Q: What does DLPNO-CCSD(T)/CBS//B3LYP-D4 plus ωB97M-V/SMD solvation give for acid attack by H3O⁺ on the H-rich nitride or polysilazane model cluster SiH(NH2)2-NHSiH3 in water with hydrolysis of the Si–N bond (microsolvated by 3 extra waters, 1 mol/L etchant, associative route) (remark: this method missed its lab check; in ωB97M-V/SMD it lies below a neighboring minimum, so is no barrier from that side)?
A: The Gibbs free energy of the second transition state (H transfer) relative to the separated reactants at 25 °C is -13.7 kJ mol⁻¹ and the G(TS3, 2 H transfers) − ΣG(isolated reactants) at 25 °C is -1.8 kJ mol⁻¹.

Q: What does HSE06-D3(BJ)//r2SCAN+rVV10 give for the reaction PH3(g) → PH2* + H* (dissociative adsorption) at the two atoms of one dimer (bare Ge and bare Ge) on Si0.75Ge0.25 (001) 2x1, clean, fully strained to Si, in-plane strain −1.0% (2.36 nm² supercell) (remark: not checked against measurements; one random arrangement of the alloy; the adsorbed state is at another site)?
A: The ΔE_ads before reaction (negative if bound) is -1.41 eV.

Q: What does ωB97M-V//ωB97X-D3(BJ) give for the gas-phase dissociation 2-C5F8⁻ → CF3CF2CCCF2⁻ + F (parent molecule: octafluoro-2-pentyne) (remark: not checked against measurements)?
A: The 0 K dissociation energy is 3.57 eV.

Q: What does DFT (PBEsol) give for lutetium-doped GaN, hexagonal BN-like polymorph with planarity enforced, 16.7% cation-site doping (on a wurtzite-phase (0001) template at -2% epitaxial strain, single quasirandom Ga40Lu8N48 supercell) (remark: not checked against measurements)?
A: The relative energy (wurtzite film = 0) is 523.3 meV per formula unit.

Q: What does r2SCAN+rVV10 give for an F atom (bonded to C, and to Ti of the surface) of intact adsorbed hexafluoroacetylacetone (enol) on bare C54-TiSi2(001) (coverage 0.64 per nm²) (remark: the thin slab distorts; the surface is metastable, as it has a lower form)?
A: The interatomic distance between bonded F and C atoms is 1.41 Å, the F(adsorbate)-Ti(surface) bond distance is 2.26 Å and the perpendicular height above the outermost heavy atom of the adsorbate-free substrate is 2.1 Å.

Task: estimate the r2SCAN+rVV10 result for the reaction Mg-O + H2O → Mg-OH + H-O of one molecule with one Mg-O bond in MgAl2O4 (amorphous) (at one 2.2 Å bond picked as typical, with the attacked Mg bonded to 5 O, and the leaving O to 2 Al and 2 Mg at angles of 90°, 95° and 106° to the bond, with the molecule beside it, before it reacts) (remark: a learned potential made the glass; other bonds change too).
Answer: Bader charge on Mg at the site of attack 1.68 e, Bader charge q(O) of the leaving atom -1.65 e, q_Bader(O of the molecule) -1.44 e and Bader charge q(H) of the transferred atom 0.63 e

Q: What does r2SCAN meta-GGA give for an O atom (bonded to 1 In, 2 Ga and 1 Zn; 2.40 Å from the defect) at an O vacancy (charge 0; the missing O was bonded to 2 Ga and 1 Zn; nearest metals Ga at 1.4 Å, Ga at 1.5 Å, Zn at 2.1 Å, Ga at 2.8 Å and Ga at 3.7 Å) in amorphous oxide with a metal composition of In:Ga:Zn = 2:1:1 (remark: such values missed their lab check; a learned potential made the glass)?
A: The oxygen-17 quadrupolar coupling C_Q is 4.23 MHz and the quadrupole asymmetry parameter η is 0.47.

Task: estimate the r2SCAN meta-GGA result for the recoil ejection of Br from the surface of Si(100)-(2×1):H surface (one H per dimer atom) after substitution of Br for H at 5.1 sites/nm² (momentum imparted along the outward normal to the topmost atom, Br, held to the surface by 1 Br-Si bond, 1.18 nm² surface cell at 0 K) (remark: on a coarse k-mesh that may miss the band edges).
Answer: calculated band-gap energy of the slab before the impulse is applied 1.59 eV

Task: estimate the scalar-relativistic ωB97M-V result for an isolated pair of neutral Rb and Te atoms (lowest electronic state found, relative to the separate atoms) (remark: not checked against measurements).
Answer: potential energy of interaction with the atoms 0.7 Å apart 976.6 eV, potential energy of interaction with the atoms 0.8 Å apart 593.8 eV, potential energy of interaction with the atoms 0.9 Å apart 373.6 eV, potential energy of interaction with the atoms 1 Å apart 245.5 eV, potential energy of interaction with the atoms 1.1 Å apart 166.9 eV and potential energy of interaction with the atoms 1.2 Å apart 115.6 eV

Q: What does HSE06 on r2SCAN geometries give for the I2 stacking fault on (0001) in ZnS (P63mc)?
A: The fault energy per unit area is -6.6 mJ/m².

Task: estimate the r2SCAN+rVV10 result for an oxygen interstitial in cristobalite-like GeSe2 (I-42d, #122).
Answer: Bader charge on O for defect charge state q = +2 -1.23 e and Bader charge on O for defect charge state q = -2 -1.25 e

Task: estimate the binary-encounter-Bethe (BEB) theory on Hartree-Fock orbitals with an ωB97M-V threshold result for gaseous Ir(acac)(C2H4) (name: (acetylacetonato)(ethylene)iridium) (remark: not checked against measurements; Hartree-Fock's electronic state may differ from DFT's).
Answer: Maxwellian electron-impact ionization rate coefficient at T_e = 2 eV 1.3e-15 m³/s, Maxwellian electron-impact ionization rate coefficient at T_e = 3 eV 7.7e-15 m³/s, Maxwellian electron-impact ionization rate coefficient at T_e = 5 eV 4e-14 m³/s and Maxwellian electron-impact ionization rate coefficient at T_e = 10 eV 1.9e-13 m³/s